Simulation summary

crystal; space group; case; method; remark; result
silicon carbide (SiC); P63mc, hexagonal; substitutional Ge on the Si site at the Si-core 90° Shockley partial in the basal plane, 4H polytype, Burgers vector 1/3⟨1-100⟩, line along ⟨11-20⟩, glide plane (0001), core structure: glide set, with the single-period reconstruction, one defect per 12.3 Å of line; dielectric-dependent r2SCAN hybrid on r2SCAN geometries; the same calculation in r2SCAN missed its lab check in Si; binding energy to the dislocation in charge state 0 (positive = attractive) 0.32 eV
gallium arsenide (GaAs); F-43m, cubic; Ni interstitial at the Ga-core 90° Shockley partial dislocation, Burgers vector 1/6⟨112⟩, line along ⟨110⟩, glide plane (111), core structure: glide set, with the double-period reconstruction, one defect per 16.0 Å of line; r²SCAN; this method missed its lab check in Si; binding energy to the dislocation in charge state 0 (positive = attractive) 0.63 eV
indium phosphide (InP); F-43m, cubic; magnesium on the indium sublattice at the In-core 90° Shockley partial dislocation, Burgers vector 1/6⟨112⟩, line along ⟨110⟩, glide plane (111), core structure: glide set, with the double-period reconstruction, one defect per 16.7 Å of line; HSE06 on r2SCAN geometries; "the same calculation in r2SCAN missed its lab check in Si; includes the potential of a charged line, which depends on the cell"; "segregation energy to the dislocation with E_F at VBM + 0.82 eV, sign chosen so that positive means attraction 0.60 eV; segregation energy to the dislocation with E_F at VBM + 1.35 eV, sign chosen so that positive means attraction 0.00 eV"
silicon (Si); Fd-3m, cubic; interstitial sulfur atom at a 90° Shockley partial dislocation, Burgers vector 1/6⟨112⟩, line along ⟨110⟩, glide plane (111), core structure: glide set, with the single-period reconstruction, one defect per 15.4 Å of line; r²SCAN; this method missed its lab check; "segregation energy to the dislocation with E_F at VBM + 0.08 eV, sign chosen so that positive means attraction 1.67 eV; segregation energy to the dislocation with E_F at VBM + 0.59 eV, sign chosen so that positive means attraction 1.67 eV"
germanium (Ge); Fd-3m, cubic; gold impurity on a germanium site at a pure-edge Lomer dislocation, Burgers vector 1/2⟨110⟩, line along ⟨110⟩, glide plane (001), core structure: 5/7 ring, one defect per 16.1 Å of line; r²SCAN; "this method missed its lab check in Si; may be much too strong, as the cell's other dislocations add to the shear; the clean dislocation would itself be charged; the crystal between the cell's cores is strongly sheared"; E_b to the dislocation, attraction positive, E_F − E_VBM = 12% of E_g, q = -1 at the core and +1 in the bulk 0.91 eV